First-principles data

Crystal & Symmetry & Theory & Shear modulus of elasticity [GPa] & Young's modulus (Y) [GPa] \\
\hline
tetragonal Rb$_{4}$Mn$_{3}$F$_{10}$ & I4/mmm & r2SCAN+U & 25 & 66 \\
Sr3EuO4 & Cmmm & r2SCAN+rVV10 & 63 & 157 \\
orthorhombic Sr$_{2}$PtGe & Cmcm & r2SCAN+rVV10 & 24 & 63 \\
tetragonal Zr$_{5}$CrSb$_{2}$ & I4/mcm & PBEsol & 52 & 136 \\
BiF3 & Pnma & r2SCAN & 33 & 85 \\
ThPb3 & Pm-3m & r2SCAN & 16 & 46 \\
triclinic Bi$_{7}$NbSi$_{8}$O$_{28}$ & P1 & r2SCAN & 46 & 118 \\
WAl5 & P6322 & r2SCAN & 111 & 264 \\
rhombohedral Fe$_{2}$Co$_{4}$GaSi & R$\bar{3}$m & r2SCAN & 117 & 298 \\
orthorhombic ZrIrAl & Amm2 & r2SCAN & 87 & 225 \\
orthorhombic Ca$_{2}$CdP$_{2}$ & Cmc2$_{1}$ & r2SCAN & 34 & 84 \\
rhombohedral La$_{3}$BiS$_{6}$ & R$\bar{3}$ & r2SCAN & 18 & 50 \\